Calculated properties

* trigonal PtK₂C₂ (P3̄m1), uniaxially strained by +3% along [112̄0]: GW (G0W0@PBE) computed VBM–CBM gap 1.53 eV
* Hg3S2Se (I-4m2): DFT-LDA (remark: doubtful) isotropic shear modulus μ (Hill approximation) 14.52 GPa, VRH-averaged elastic modulus E 40.48 GPa, elastic stiffness constant C11 90.44 GPa, elastic stiffness constant C12 42.70 GPa, elastic stiffness constant C13 58.15 GPa, elastic stiffness constant C33 73.42 GPa
* trigonal Zn₅HgO₆ (P3m1): DFT (PBE) computed VBM–CBM gap 0.00 eV
* Hf3ZrS5Se3 (Cm), +0.5% biaxial strain in the (100) plane: PBE+D3(BJ) hole eff. mass (directional harmonic avg.) 0.365 m₀, strain energy per atom 0.571 meV/atom, average in-plane stress (σxx + σyy)/2 (tensile > 0) 0.774 GPa